Simulation summary

Cl in fcc Rh: grain-boundary diffusion, Σ9 (221)[1-10] symmetric tilt by DFT (r2SCAN) (remark: this method missed its lab check) => energy of substitutional Cl above the most favourable Cl configuration there 0.00 eV, energy of the Cl_Rh–V_Rh pair relative to the most stable Cl state there 0.44 eV, energy of interstitial or interstitialcy Cl above the most favourable Cl configuration there 0.64 eV
Cl diffusion along the coincidence interface of Ir(111) with N-terminated TiN(111), matched at 16:13 surface cells, rotated by 13.9°, TiN strained by 0.8% and 0.8% by DFT (r2SCAN) (remark: this method missed its lab check; an idealized interface) => energy of substitutional Cl above the most favourable Cl configuration there 0.00 eV, energy of the Cl_Ir–V_Ir pair relative to the most stable Cl state there 0.90 eV, energy of interstitial or interstitialcy Cl above the most favourable Cl configuration there 0.84 eV